Simulation summary

Task: estimate the PBEsol on HSE06 geometries result for Tc on Ga's site in wurtzite GaN (P63mc) (charge +1, spin 1/2, about Cs symmetry, nucleus: Tc with 4 N at 1.92 to 2.01 Å, part of the defect and with the most spin) (remark: transition-metal guests' couplings missed their lab check; the orbital term is left out, and may be large).
Answer: ⁹⁹Tc Fermi-contact hyperfine constant -174 MHz and ⁹⁹Tc dipolar hyperfine constant b (A∥ = a + 2b) 117 MHz

Task: estimate the PBEsol on HSE06 geometries result for a Tc_Zr center in baddeleyite (zirconium oxide) (charge +2, spin 1/2, about C1 symmetry, nucleus: Tc with 7 O at 1.81 to 2.34 Å, part of the defect and with the most spin) (remark: transition-metal guests' couplings missed their lab check; the orbital term is left out, and may be large).
Answer: ⁹⁹Tc Fermi-contact hyperfine constant -195 MHz and ⁹⁹Tc dipolar hyperfine constant b (A∥ = a + 2b) 123 MHz

Task: estimate the DD-PBE0 on HSE06 geometries result for a Tc_Si center in 4H-carborundum (4H polytype, charge 0, spin 1/2, on the quasi-cubic site of Si, about C1 symmetry, nucleus: Tc with 4 C at 1.97 to 2.04 Å, part of the defect and with the most spin) (remark: transition-metal guests' couplings missed their lab check; the orbital term is left out, and may be large).
Answer: ⁹⁹Tc Fermi-contact hyperfine constant -223 MHz and ⁹⁹Tc dipolar hyperfine constant b (A∥ = a + 2b) 105 MHz

Task: estimate the PBEsol on HSE06 geometries result for Tc on Ti's site in tetragonal SrTiO3 (I4/mcm) (charge +1, spin 1, about C1 symmetry, nucleus: Tc with 6 O at 1.89 to 2.01 Å, part of the defect and with the most spin) (remark: transition-metal guests' couplings missed their lab check; some of the distortion may be the host's own; the orbital term is left out, and may be large).
Answer: ⁹⁹Tc Fermi-contact hyperfine constant -203 MHz and ⁹⁹Tc dipolar hyperfine constant b (A∥ = a + 2b) 55.4 MHz

Q: What does r2SCAN on HSE06 geometries give for Tc on Zn's site in wurtzite ZnO (P63mc) (charge +1, spin 2, about Cs symmetry, nucleus: Tc with 5 O at 2.05 to 2.19 Å, part of the defect and with the most spin) (remark: transition-metal guests' couplings missed their lab check; the orbital term is left out, and may be large)?
A: The ⁹⁹Tc Fermi-contact hyperfine constant is -274 MHz and the ⁹⁹Tc dipolar hyperfine constant b (A∥ = a + 2b) is -28.9 MHz.